| formula | space group | case | method | remark | result |
|---|---|---|---|---|---|
| baddeleyite (O2Zr) | - | niobium substitutional on zirconium complexed with a fluorine substitutional on oxygen (Nb_Zr–F_O), charge 0, spin 1, on the O site with 3 Zr at a mean 2.09 Å, about C1 symmetry, nucleus: O with 3 Zr at 2.13 to 2.25 Å and 1 Nb at 2.20 Å, 2.2 Å from the atom with the most spin | PBEsol on HSE06 geometries | - | isotropic ¹⁷O hyperfine coupling a 0.95 MHz; axial ¹⁷O hyperfine coupling b (A∥ = a + 2b) -2.55 MHz; quadrupole coupling eQVzz/h of ¹⁷O -1.09 MHz; net spin on the atom (in its Voronoi cell) 0.065 electrons |
| alpha-Al2O3 | - | rhodium substitutional on aluminum (Rh_Al), charge -2, spin 1, about C3 symmetry, nucleus: O with 3 Al at 1.76 to 1.88 Å and 1 Rh at 2.13 Å, 2.13 Å from the atom with the most spin, mean of 3 alike | DD-PBE0 on HSE06 geometries | - | isotropic ¹⁷O hyperfine coupling a -23.6 MHz; axial ¹⁷O hyperfine coupling b (A∥ = a + 2b) -4.68 MHz; quadrupole coupling eQVzz/h of ¹⁷O 2.07 MHz; net spin on the atom (in its Voronoi cell) 0.051 electrons |
| B1 MgO | - | manganese substitutional on magnesium (Mn_Mg), charge +1, spin 2, about D4h symmetry, nucleus: O with 5 Mg at 2.08 to 2.10 Å and 1 Mn at 2.16 Å, 2.16 Å from the atom with the most spin, mean of 2 alike | r2SCAN on HSE06 geometries | in a test radical the isotropic part was over 25% off the all-electron value | isotropic ¹⁷O hyperfine coupling a -16.0 MHz; axial ¹⁷O hyperfine coupling b (A∥ = a + 2b) -2.71 MHz |
| cubic O3Y2 | No. 206 | iron substitutional on yttrium (Fe_Y), charge -1, spin 2, on the Y site with 6 O at a mean 2.28 Å, about Ci symmetry, nucleus: O with 3 Y at 2.22 to 2.28 Å and 1 Fe at 2.30 Å, 2.3 Å from the atom with the most spin, mean of 4 alike | HSE06 | - | isotropic ¹⁷O hyperfine coupling a -6.61 MHz; axial ¹⁷O hyperfine coupling b (A∥ = a + 2b) -1.41 MHz; quadrupole coupling eQVzz/h of ¹⁷O -1.83 MHz; field-gradient asymmetry η 0.06; net spin on the atom (in its Voronoi cell) 0.033 electrons; net s spin on the atom (in its PAW sphere) 0.003 electrons |
| monoclinic HfO2 | - | niobium substitutional on hafnium complexed with a lutetium substitutional on hafnium (Nb_Hf–Lu_Hf), charge +1, spin 1/2, about C1 symmetry, nucleus: O with 2 Hf at 2.14 to 2.16 Å and 1 Lu at 2.33 Å, with the most spin | HSE06 | - | isotropic ¹⁷O hyperfine coupling a -44.3 MHz; axial ¹⁷O hyperfine coupling b (A∥ = a + 2b) -120 MHz; quadrupole coupling eQVzz/h of ¹⁷O -14.4 MHz; field-gradient asymmetry η 0.27; net spin on the atom (in its Voronoi cell) 0.806 electrons; net s spin on the atom (in its PAW sphere) 0.011 electrons |
| HfO4Si | No. 141 | boron substitutional on silicon complexed with a boron substitutional on silicon (B_Si–B_Si), charge -1, spin 1/2, about C1 symmetry, nucleus: O with 1 B at 1.50 Å and 2 Hf at 2.08 to 2.22 Å, 2.86 Å from the atom with the most spin | HSE06 | this charge is never the stable one | isotropic ¹⁷O hyperfine coupling a -4.26 MHz; axial ¹⁷O hyperfine coupling b (A∥ = a + 2b) -4.94 MHz; quadrupole coupling eQVzz/h of ¹⁷O -3.65 MHz; field-gradient asymmetry η 0.75; net spin on the atom (in its Voronoi cell) 0.026 electrons; net s spin on the atom (in its PAW sphere) 0.001 electrons |
| wurtzite ZnO | P63mc | Ir on Zn's site, charge 0, spin 3/2, about C3v symmetry, nucleus: O with 3 Zn at 1.96 to 1.97 Å and 1 Ir at 2.15 Å, 2.15 Å from the atom with the most spin, mean of 3 alike | r2SCAN on HSE06 geometries | in a test radical the isotropic part was over 25% off the all-electron value | isotropic ¹⁷O hyperfine coupling a -26.1 MHz; axial ¹⁷O hyperfine coupling b (A∥ = a + 2b) -3.89 MHz |
| monoclinic Ga2O3 | - | titanium substitutional on gallium complexed with a calcium substitutional on gallium (Ti_Ga–Ca_Ga), charge +1, spin 1/2, on the Ga site with 6 O at a mean 2.00 Å and the Ga site with 6 O at a mean 2.00 Å, about C1 symmetry, nucleus: O with 2 Ga at 1.91 to 2.07 Å and 1 Ca at 2.30 Å, with the most spin | r2SCAN on HSE06 geometries | in a test radical the isotropic part was over 25% off the all-electron value | isotropic ¹⁷O hyperfine coupling a -90.9 MHz; axial ¹⁷O hyperfine coupling b (A∥ = a + 2b) -107 MHz |
| rutile (O2Ti) | - | manganese substitutional on titanium (Mn_Ti), charge -1, spin 2, about D2h symmetry, nucleus: O with 2 Ti at 1.86 to 1.87 Å and 1 Mn at 2.09 Å, 2.09 Å from the atom with the most spin, mean of 2 alike | r2SCAN on HSE06 geometries | in a test radical the isotropic part was over 25% off the all-electron value | isotropic ¹⁷O hyperfine coupling a -13.5 MHz; axial ¹⁷O hyperfine coupling b (A∥ = a + 2b) -0.69 MHz |
| HfZrO4 | Pc | Ta on Hf's site, polar orthorhombic phase, Hf and Zr in alternate (001) planes, charge -2, spin 1/2, about C1 symmetry, nucleus: O with 1 Ta at 2.06 Å, 1 Hf at 2.13 Å and 1 Zr at 2.15 Å, 2.06 Å from the atom with the most spin | HSE06 | this charge is never the stable one | isotropic ¹⁷O hyperfine coupling a 0.19 MHz; axial ¹⁷O hyperfine coupling b (A∥ = a + 2b) -3.77 MHz; quadrupole coupling eQVzz/h of ¹⁷O 2.30 MHz; field-gradient asymmetry η 0.42; net spin on the atom (in its Voronoi cell) 0.040 electrons; net p spin on the atom (in its PAW sphere) 0.009 electrons |
| rutile SnO2 | P42/mnm | Au on Sn's site, charge 0, spin 1/2, about C2h symmetry, nucleus: O with 1 Au at 2.03 Å and 2 Sn at 2.07 to 2.10 Å, 2.03 Å from the atom with the most spin, mean of 2 alike | PBEsol on HSE06 geometries | - | isotropic ¹⁷O hyperfine coupling a -16.5 MHz; axial ¹⁷O hyperfine coupling b (A∥ = a + 2b) -5.04 MHz; quadrupole coupling eQVzz/h of ¹⁷O 9.06 MHz; net spin on the atom (in its Voronoi cell) 0.029 electrons |
| α-quartz O2Si | No. 154 | sulfur substitutional on oxygen complexed with an arsenic substitutional on silicon (S_O–As_Si), charge 0, spin 1/2, about C1 symmetry, nucleus: O with 1 Si at 1.62 Å and 1 As at 1.75 Å, 3.03 Å from the atom with the most spin | PBEsol on HSE06 geometries | - | isotropic ¹⁷O hyperfine coupling a -24.1 MHz; axial ¹⁷O hyperfine coupling b (A∥ = a + 2b) -2.65 MHz; quadrupole coupling eQVzz/h of ¹⁷O -7.33 MHz; net spin on the atom (in its Voronoi cell) 0.014 electrons |